[GGA-PBEsol] InSeTeY (R3m), (11-20) surface plane, 6.3 Å film: ionization energy = 4.39 eV
[LAK] Mg3P2 (P-3m1), (11-20) surface plane, 12.4 Å film: ionization energy = 4.55 eV